Computed values

Calculations on a surface O atom (bonded to 2 Si; 2.7 Å below the surface's top heavy atom; one of 4 alike) of α-cristobalite SiO2 (101) with a trimethylsiloxy grafting density of 2.4 nm⁻² and a surface OH density of 2.4 nm⁻² with HSE06 ΔSCF on r2SCAN+rVV10 geometries (remark: its lab check passed, but had no case like this; one of several forms of this termination) yield a core-level O 1s binding energy (from the vacuum level, calibrated to one measured line) of 536.67 eV and a core-level O 1s binding-energy shift (relative to the substrate's own line) of -0.56 eV.

Calculations on a surface O atom (bonded to Hf, and to O of the adsorbate; 0.7 Å above the adsorbate-free surface's top heavy atom) beside reacted O3 (split into O2 (on Hf) and O (on Hf and O)) on bare monoclinic-phase HfO2 (001) substrate (adsorption density 0.95 nm⁻²) with HSE06 ΔSCF on r2SCAN+rVV10 geometries (remark: its lab check passed, but had no case like this; the surface is metastable, as it has a lower form; other products may be lower; less sure, as electrons probably drifted into a level that the hole pulls down) yield a core-level O 1s binding energy (from the vacuum level of the adsorbate-free surface, calibrated to one measured line) of 538.53 eV and a core-level O 1s binding-energy shift (relative to the substrate's own line) of 2.49 eV.

With r2SCAN ΔSCF on r2SCAN+rVV10 geometries, we obtain for a surface O atom (bonded to Cl of the adsorbate; accepting an H bond from O; 0.3 Å below the adsorbate-free surface's top heavy atom) beside reacted ClF3 (split into ClFO (with O from the slab, with no bond to the surface) and 2 × F (on Al)) on amorphous Al2O3 with 7.2 OH per nm² (coverage 0.90 per nm²) (remark: its lab check passed, but had no case like this; one small patch, and a learned potential made the glass; the surface is metastable, as it has a lower form; other products may be lower; less sure, as electrons probably drifted into a level that the hole pulls down) a core-level O 1s binding energy (from the vacuum level of the adsorbate-free surface, calibrated to one measured line) of 538.16 eV, a core-level O 1s binding-energy shift (relative to the substrate's own line) of 2.13 eV and a final-state (screening) part of the O 1s shift (relative to the substrate's own line) of -0.13 eV.